First-principles data

## trigonal MgCsSbCl$_6$ (P312, trigonal)
r²SCAN results
remark: without LO-TO splitting
highest optical phonon frequency at Γ: 294 cm⁻¹

## Ag2GaBO4 (I-4)
MACE-MPA-0+D3(BJ) (machine-learned potential) results
remark: without LO-TO splitting
highest optical phonon frequency at Γ: 839 cm⁻¹

## ZnSiO3 (Amm2)
PBE0+SOC results
remark: without LO-TO splitting
highest optical phonon frequency at Γ: 1011 cm⁻¹

## rhombohedral ZrPbO$_3$ (R3m, rhombohedral)
r²SCAN results
remark: without LO-TO splitting
highest optical phonon frequency at Γ: 559 cm⁻¹

## orthorhombic Mo$_2$YLaN$_6$ (Amm2, orthorhombic)
PBEsol results
remark: without LO-TO splitting
highest optical phonon frequency at Γ: 926 cm⁻¹

## tetragonal AlGa$_2$InP$_4$ (I$\bar{4}$2m, tetragonal)
rVV10 results
remark: without LO-TO splitting
highest optical phonon frequency at Γ: 429 cm⁻¹

## tetragonal In$_2$AgPSe$_2$ (I$\bar{4}$m2, tetragonal), (001) plane strained biaxially by +1%
LDA results
remark: without LO-TO splitting
highest optical phonon frequency at Γ: 316 cm⁻¹

## cubic MgS$_2$ (Pa$\bar{3}$, cubic), (001) plane strained biaxially by -2%
r²SCAN results
remark: without LO-TO splitting
highest optical phonon frequency at Γ: 508 cm⁻¹

## monoclinic CdBeSe$_2$ (Cm, monoclinic), (010) plane strained biaxially by -0.75%
r²SCAN results
remark: without LO-TO splitting
highest optical phonon frequency at Γ: 503 cm⁻¹

## rhombohedral Zn$_3$Cd$_2$S$_2$Se$_3$ (R3m, rhombohedral), (11$\bar{2}$0) plane strained biaxially by +2%
PET-OMAD-S (machine-learned potential) results
remark: without LO-TO splitting
highest optical phonon frequency at Γ: 309 cm⁻¹

## orthorhombic CSe$_2$ (Cmce, orthorhombic)
r²SCAN+D3(BJ) results
remark: without LO-TO splitting
highest optical phonon frequency at Γ: 1313 cm⁻¹

## monoclinic CuRuNbTa (P2/m, monoclinic)
HSE06 results
remark: without LO-TO splitting
highest optical phonon frequency at Γ: 245 cm⁻¹